Simulation summary

crystal, space group, method, E − E_1T [meV atom⁻¹]
SnS₂, No. 166, DFT (LDA), 1.22
HfS₂, No. 205, r2SCAN+D3(BJ), 260.9